MEAM (force field) predicts that CoNi₃Al₄ in #47 (biaxial ε_∥ = +1%, (100) plane) has a strain energy of 1.459 meV atom⁻¹ and a mean biaxial stress (tension positive) of 1.901 GPa.
WC gives A15 Nb3Al in Pm-3n an electronic density of states near the Fermi level (within about 0.2 eV) of 1.555 states/eV per atom.
MACE-MPA-0 (machine-learned potential) predicts that TaMoCo₃Al₃ in #25 has a volume of 14 Å3/atom.
LDA predicts that GeI₃ in #148 has a volume of 38 Å3/atom.
r2SCAN+SOC gives CrCl₆ in #162 a net magnetic moment μ of 0.0 μB per atom.
r2SCAN+D4 predicts that Ba₂MgS₂Br₂ in #139 (biaxial ε_∥ = +2.4%, (001) plane) has a mean biaxial stress (tension positive) of 1.967 GPa.
LDA predicts that CsAsF₄ in #5 (remark: doubtful: it relaxed to a cell whose proportions differ from the given one's by over 8%) has a theoretical energy gap of 4.4 eV.
PBEsol predicts that RuNi₂Al₃ in #164 (biaxial ε_∥ = +0.75%, (112̄0) plane) has a volume of 12 Å3/atom.
r²SCAN gives CdFeC₂O₆ in #148 (alternating spin-up and spin-down (101̄0) planes) a mass density of 4.544 g/cm^3 and a mean NN distance of 1.465 Å.
M11-L predicts that YRu in #221 has an electronic density of states near the Fermi level (within about 0.2 eV) of 0.583 states/eV per atom and an average Fermi velocity of 7.835 10⁵ m/s.
LDA predicts that InCuAl₂O₄ in #187 has a volume of 11 Å3/atom.
HSE06 gives HfMo₅ in #65 an electronic density of states near the Fermi level (within about 0.2 eV) of 0.380 states/eV per atom, a G_VRH of 114.9 GPa, an aggregate Young's modulus Y (VRH) of 298.2 GPa, a polycrystalline Poisson's ratio ν (Hill average) of 0.297, a polycrystalline P-wave velocity of 5.943 km s⁻¹ and a speed of sound (shear waves, polycrystal) of 3.193 km s⁻¹.
rev-vdW-DF2 gives NbSBr₂ in #5 a theoretical E_g (direct) of 0.798 eV.
PBEsol gives Sc₃FeS₆ in #148 (alternating spin-up and spin-down (0001) planes) an electronic density of states near the Fermi level (within about 0.4 eV) of 0.400 states/eV per atom, a spin polarization near the Fermi level of -4.37 %, a largest single-site spin moment (m_max) of 1.151 μ_B and an E − E_FM (reference started ferromagnetic) of 22.89 meV per Fe atom.
PBEsol gives CuFe₂IO₆ in #146 (remark: not the ground state) an E_form of -0.7 eV per atom.
LDA predicts that CoNiSi2 in Pmc21 has an electronic density of states near the Fermi level (within about 0.2 eV) of 0.333 states/eV per atom.
r²SCAN predicts that SrMnNiGe₂ in #22 (atomic ordering with F222 symmetry) has a mass density of 6.079 g/cm^3, a mean NN distance of 2.584 Å, a cell length a of 5.942 Å, a b lattice parameter of 10.59 Å and a unit-cell parameter c of 18.05 Å.
PET-OMat-S+D3(BJ) (machine-learned potential) gives C₁₂H₄F₄Cl₂O₂ in #2 (remark: doubtful: it relaxed to a cell whose proportions differ from the given one's by over 8%; without LO-TO splitting) a highest phonon wavenumber at q = 0 (without LO–TO splitting) of 3140 cm-1.
WC gives ZnInAsSe in #160 (biaxial ε_∥ = +4.5%, (0001) plane) a volume of 27 Å3/atom.
r²SCAN predicts that HfCoC₂ in #129 has a volume of 10 Å3/atom.
MACE-MPA-0 (machine-learned potential) gives IrCu₆ in #69 a softest optical mode frequency at q = 0 (negative if unstable) of -76.28 cm-1.
PBEsol predicts that Cs2TeCl4Br2 in I4/mmm has a Debye characteristic temperature from elastic data of 130.7 K.
EAM (force field) predicts that Mg₅Zr₃ in #139 (biaxial ε_∥ = -1.5%, (001) plane) has a strain energy of 4.083 meV atom⁻¹ and a mean biaxial stress (tension positive) of -2.121 GPa.
HSE06+D3(BJ) predicts that ordered NbSe₀.₇₅S₁.₂₅ in #156 has a theoretical energy gap of 0.0 eV.
PET-MAD-S 1.6 (machine-learned potential) predicts that Zr₃Au₂ in #139 (remark: without LO-TO splitting) has a highest phonon wavenumber at q = 0 (without LO–TO splitting) of 185 cm-1.
PBEsol gives Ba₃ZrTi₂O₉ in #25 (+3% biaxial strain in (010), no Poisson relaxation) a strain energy of 21.11 meV atom⁻¹ and a mean biaxial stress (tension positive) of 8.063 GPa.
GW (G0W0 from PBE) gives Fe in Fm-3m (+1.5% uniaxial strain along [111]) a theoretical energy gap of 0.0 eV. In the lab, unstrained Fe (phase not stated) shows a band gap of 0 eV (a metal, no gap).
PBEsol predicts that ordered ZnS₀.₂₅Se₀.₅Te₀.₂₅ in #121 has a bulk elastic modulus of 64 GPa.
PBEsol gives TaW₅Mo₄ in #123 (remark: doubtful) an electronic density of states near the Fermi level (within about 0.2 eV) of 0.564 states/eV per atom.
WC gives Ni₃Te₄ in #166 (P = 20 GPa) an electronic density of states near the Fermi level (within about 0.2 eV) of 0.620 states/eV per atom.
PBEsol gives antiperovskite Lu3AlC in Pm-3m (remark: without LO-TO splitting) a highest phonon wavenumber at q = 0 (without LO–TO splitting) of 377 cm-1.
sX-LDA gives CF5NS2 in P-1 (at 3 GPa) a theoretical E_g (direct) of 4.230 eV.